Computed values

Calculations on Ir_{Ca} (10-fold site) in Ca3SiO (No. 74) (1 of 18 replaced) with DFT-r2SCAN yield a lattice constant a of 6.558 Å, a lattice constant b of 9.363 Å, a lattice constant c of 6.577 Å, a mean distance from the doped site to its 2 nearest neighbours of 2.196 Å and a change in volume per atom of -2.653 %.